| Formula | Space group | Case | Functional | Remark | Result |
|---|---|---|---|---|---|
| RhSi | Pnma | randomly placed N atoms on Rh sites, 6.0 per 100 lattice sites, or 12% of the Rh sites | DFT-PBEsol | many defects may have changed form on relaxing | density 7.44 g/cm³; volume change from the perfect crystal with as many sites (uncertain by 0.5 points or more) -0.6 % |
| hexagonal Ru (ruthenium metal) | P6₃/mmc | Ir randomly substituted for Ru, 25.0 for every 100 atomic sites of the perfect crystal | DFT-PBEsol | - | density 15.3 g/cm³; volume change from the perfect crystal with as many sites (uncertain by 0.5 points or more) 1.6 % |
| tetragonal (P42/nmc) HfO2 with Mg on 3.12% of the cation sites, compensating vacancies on 1.56% of the O sites and uncompensated vacancies on 3.12% of the O sites | - | stress-free, one quasi-random Hf31MgO61 cell | r2SCAN+rVV10 | the tetragonal cell is distorted, and is tetragonal only on average; the atoms moved further after the cell was relaxed, which leaves some stress | density 10.343 g/cm³ |
| Lu-doped monoclinic HfO₂ (P21/c) with Lu on 6.25% of cation sites and charge-compensating vacancies on 1.56% of O sites | - | epitaxially strained to the (001) plane of the polar phase at +2% biaxial strain, in its own lowest-energy orientation, single Hf₃₀Lu₂O₆₃ SQS | r2SCAN+rVV10 | - | density 10.054 g/cm³; effective polar phonon frequency 343 cm-1 |
| solid Mg(C5Me5)(C2H12B2N)(thf) (C2H12B2N has SMILES [BH3-][N+]([BH3-])(C)C) | - | crystal of discrete molecules packed in P21/c, 4 f.u. in the primitive cell | rev-vdW-DF2 | - | density 1.080 g/cm³; lattice constant along the unique axis 14.960 Å; lowest optical phonon wavenumber at Γ 25 cm-1 |
| solid Cd2(C12H28NP2Se2)2(Me)2 (C12H28NP2Se2 has SMILES CC(C)P(=[Se])(N=P([Se-])(C(C)C)C(C)C)C(C)C) | - | molecular crystal, space group P-1, 1 formula unit per primitive cell | rev-vdW-DF2 | - | density 1.830 g/cm³; lowest optical phonon wavenumber at Γ 32 cm-1 |
| cubic CoSi₂ (cobalt disilicide) | Fm3̄m | anti-site disordering, long-range order parameter S = 0.74 (S = 1 fully ordered, S = 0 fully random), ferromagnetic starting moments | DFT-PBEsol | not fully relaxed | density 4.94 g/cm³; volume change from the perfect crystal with as many sites (uncertain by 0.5 points or more) 3.1 % |
| cubic Rh (rhodium metal) | Fm3̄m | Ti randomly substituted for Rh, 12.0 for every 100 atomic sites of the perfect crystal | DFT-PBEsol | - | density 11.7 g/cm³; volume change from the perfect crystal with as many sites (uncertain by 0.5 points or more) 1.3 % |